Computed values

bare Pt(111), Mo atom (bonded to 2 O and 2 Cl, and to 2 Pt of the surface) of intact adsorbed MoO2Cl2, coverage 0.94 per nm² by r²SCAN+rVV10 (remark: partly dissociated, with a bond stretched by over 18%) => minimum Mo–O bond length 1.68 Å, maximum bond distance r_max(Mo–O) 1.77 Å, minimum Mo–Cl bond length 2.37 Å, maximum bond distance r_max(Mo–Cl) 2.73 Å, closest Mo–Pt contact distance to the surface 2.48 Å, d_max(Mo–Pt) to the surface 3.00 Å